First-principles data

r2SCAN+U+rVV10 gives monoclinic SrMn₂O₄ (P2₁/m) a magnetization M of 0.00 Bohr magnetons per atom.
r2SCANh predicts that Li2Ni3O6 (C2/m) has a magnetization M of 0.00 Bohr magnetons per atom.
PBE predicts that tetragonal lead silicofluoride (I-4) has a magnetization M of 0.00 Bohr magnetons per atom.
optB86b-vdW gives rhombohedral Na₄AgBr₅ (R-3m) a magnetization M of 0.00 Bohr magnetons per atom.
PBE predicts that orthorhombic Cs₂Li₃GaS₄ (C222) has a magnetization M of 0.00 Bohr magnetons per atom.
r2SCAN gives orthorhombic Fe₂CoN (C222₁) a magnetization M of 0.00 Bohr magnetons per atom.
HSEsol predicts that triclinic BaGa₂SiTe₆ (P1) has a magnetization M of 0.00 Bohr magnetons per atom.
PBE gives La4O5Se (P-3m1) a magnetization M of 0.00 Bohr magnetons per atom.
r2SCAN gives monoclinic Cs₂FeGeTe₄ (C2) a magnetization M of 0.50 Bohr magnetons per atom.
r2SCAN gives orthorhombic Na₃FeO₂ (Imm2) a magnetization M of 0.00 Bohr magnetons per atom.
r2SCAN gives orthorhombic TlLu₂F₇ (Cmmm) a magnetization M of 0.00 Bohr magnetons per atom.
r2SCAN predicts that cubic LiMg₂Tl (Fm-3m) has a magnetization M of 0.00 Bohr magnetons per atom.
PBE gives orthorhombic BaCaPb (Pnma) a magnetization M of 0.00 Bohr magnetons per atom.
PBE predicts that rhombohedral Sc₂BeB₅ (R-3m) has a magnetization M of 0.00 Bohr magnetons per atom.
r2SCAN+U predicts that orthorhombic Ni₇O₈ (Cmmm) has a magnetization M of 0.27 Bohr magnetons per atom.
r2SCAN+rVV10 gives tetragonal NaLiInGaTe₄ (I-4) a magnetization M of 0.00 Bohr magnetons per atom.
r2SCAN predicts that monoclinic GeNb₂O₇ (C2/c) has a magnetization M of 0.00 Bohr magnetons per atom.
r2SCAN gives cubic Co₆IrPd (Fm-3m) a magnetization M of 1.65 Bohr magnetons per atom.
r2SCAN gives tetragonal RaSrSnO₄ (P4/nmm) a magnetization M of 0.00 Bohr magnetons per atom.
vdW-DF-cx gives tetragonal boron nitride (P4₂/mnm) a magnetization M of 0.00 Bohr magnetons per atom.
PBE gives cubic BeB₆ (Fm-3m) a magnetization M of 0.00 Bohr magnetons per atom.
r2SCAN predicts that orthorhombic Y₃Pt₄Al₇ (Immm) has a magnetization M of 0.00 Bohr magnetons per atom.
HSE06 predicts that monoclinic LiCuP₂O₆ (C2/c) has a magnetization M of 0.00 Bohr magnetons per atom.
r2SCAN+rVV10 gives tetragonal WOI₃ (P4₂/mnm) a magnetization M of 0.00 Bohr magnetons per atom.
r2SCAN+U predicts that monoclinic Ca₂Fe₃O₈ (C2) has a magnetization M of 0.00 Bohr magnetons per atom.
r2SCAN+rVV10 predicts that triclinic Pb₂SnC₁₂F₆ (P1) has a magnetization M of 0.00 Bohr magnetons per atom.
r2SCAN0 predicts that trigonal LaLuCl₆ (P312) has a magnetization M of 0.00 Bohr magnetons per atom.
PBE gives orthorhombic holmium orthocobaltite (remark: 4f moments left out) a magnetization M of 0.00 Bohr magnetons per atom.
r2SCAN+rVV10 gives tetragonal MnU₂O₂Te₂ (P-4m2) a magnetization M of 0.00 Bohr magnetons per atom.
r2SCAN gives hexagonal HfRh₆B₃ (P6₃mc) a magnetization M of 0.00 Bohr magnetons per atom.
r2SCAN+rVV10 predicts that Rb2PtI5 (P4/mmm) has a magnetization M of 0.00 Bohr magnetons per atom.
r2SCAN predicts that rhombohedral LiIn₂SbO₆ (R3) has a magnetization M of 0.00 Bohr magnetons per atom.